Simulation summary

Compound	System	Functional	Remark	Result
bare W(110) surface	MoCl5 adsorbed on a full inhibitor layer of (dimethylamino)trimethylsilane (bound by SiMe3(NMe2) → SiC5H14N* + ½ H2; 2.0 per nm²), less one molecule per cell,, 1.48 nm² supercell, gas pressure 10 Pa	transition-state theory on rev-vdW-DF2//r2SCAN+rVV10	not checked against measurements; with estimated vibrations	log10 of the equilibrium fractional coverage by the intact molecule, ignoring reactions (400 °C) 0.0
a-HfO2 slab with 6.7 surface OH per nm²	H2 adsorbed on a full inhibitor layer of (dimethylamino)trimethylsilane (bound by SiMe3(NMe2) + H* → SiC3H9* + C2H7N; 2.5 per nm²), 1.19 nm² supercell, gas pressure 10 Pa	transition-state theory on ωB97M-V//r2SCAN+rVV10	r2SCAN+rVV10 missed its lab check on layers' densities and losses; one patch of a glass that a learned potential made	log10 of the equilibrium fractional coverage by the intact molecule, ignoring reactions (250 °C) -7.6
noncrystalline SiO2 having OH at an areal density of 4.1 per nm², plus the surface species produced by O-H* + Ru(PhEt)(Et-chd) → O-Ru(PhEt)(Et-chd·H)*	H2 adsorbed, 1.45 nm² supercell, gas pressure 10 Pa	transition-state theory on HSE06-D3(BJ)//r2SCAN+rVV10	not checked against measurements; one patch of a glass that a learned potential made; the precursor's own reaction is doubtful; the slab has a lower form	log10 of the equilibrium fractional coverage by the intact molecule, ignoring reactions (250 °C) -7.9
bare Ru(0001) surface	tricarbonyl(1,3-cyclohexadiene)ruthenium adsorbed on a full inhibitor layer of (dimethylamino)trimethylsilane (bound by SiMe3(NMe2) → SiC5H14N* + ½ H2; 1.9 per nm²), 1.57 nm² supercell, gas pressure 10 Pa	transition-state theory on rev-vdW-DF2//r2SCAN+rVV10	not checked against measurements; it binds more strongly between the inhibitors; with estimated vibrations	log10 of the equilibrium fractional coverage by the intact molecule, ignoring reactions (250 °C) -11.5
bare Mo(110)	MoO2Cl2 adsorbed on a full inhibitor layer of trimethylamine (bound by NMe3 → C3H8N* + ½ H2; 3.3 per nm²), less one molecule per cell,, 1.54 nm² cell, gas at 10 Pa	transition-state theory on rev-vdW-DF2//r2SCAN+rVV10	not checked against measurements; a better pose may have been missed; its electronic state is in doubt; with estimated vibrations	log10 of the equilibrium fractional coverage by the intact molecule, ignoring reactions (400 °C) 0.0
bare TiN(100)	bis(cyclopentadienyl)dihydridomolybdenum adsorbed on a full inhibitor layer of aniline (bound by aniline → C6H6N* + ½ H2; 4.5 per nm²), 1.78 nm² cell, gas at 10 Pa	transition-state theory on r2SCAN+rVV10	not checked against measurements; its electronic state is in doubt; with estimated vibrations	log10 of the equilibrium fractional coverage by the intact molecule, ignoring reactions (250 °C) -8.7
β-Si3N4(0001) with 6.0 OH and 6.0 NH per nm²	tetrakis(dimethylamido)hafnium adsorbed on a full inhibitor layer of (dimethylamino)trimethylsilane (bound by SiMe3(NMe2) + H* → SiC3H9* + C2H7N; 2.0 per nm²), 1.50 nm² cell, gas at 10 Pa	transition-state theory on ωB97M-V//r2SCAN+rVV10	not checked against measurements; the slab has a lower form; with estimated vibrations	log10 of the equilibrium fractional coverage by the intact molecule, ignoring reactions (250 °C) -10.2
amorphous TiO2 with 4.1 OH per nm²	H2 adsorbed on a full inhibitor layer of ethanol (bound by EtOH + OH* → C2H5O* + H2O; 4.1 per nm²), 1.46 nm² cell, gas at 10 Pa	transition-state theory on HSE06-D3(BJ)//r2SCAN+rVV10	r2SCAN+rVV10 missed its lab check on layers' densities and losses; one patch of a glass that a learned potential made	log10 of the equilibrium fractional coverage by the intact molecule, ignoring reactions (250 °C) -7.3
bare amorphous Al2O3	MoF6 adsorbed, 1.11 nm² cell, gas at 10 Pa	transition-state theory on ωB97M-V//r2SCAN+rVV10	not checked against measurements; one patch of a glass that a learned potential made; the adsorbed molecule has a nearly broken bond	log10 of the equilibrium fractional coverage by the intact molecule, ignoring reactions (250 °C) 0.0
bare Cu(111) surface	tricarbonyl(trimethylenemethane)ruthenium adsorbed on a full inhibitor layer of benzenethiol (bound by PhSH → C6H5S* + ½ H2; 5.4 per nm²), less one molecule per cell,, 1.48 nm² supercell, gas pressure 10 Pa	transition-state theory on optB88-vdW//r2SCAN+rVV10	not checked against measurements; with estimated vibrations	log10 of the equilibrium fractional coverage by the intact molecule, ignoring reactions (250 °C) -9.2
bare C54-phase TiSi2(001)	MoO2Cl2 adsorbed on a full inhibitor layer of pyridine (bound by pyridine → C5H4N* + H*; 3.8 per nm²), 1.57 nm² supercell, gas pressure 10 Pa	transition-state theory on optB88-vdW//r2SCAN+rVV10	not checked against measurements; it binds more strongly between the inhibitors; the adsorbed precursor is ionized, so this holds only at about one per cell; the slab has a lower form; with estimated vibrations	log10 of the equilibrium fractional coverage by the intact molecule, ignoring reactions (400 °C) -3.3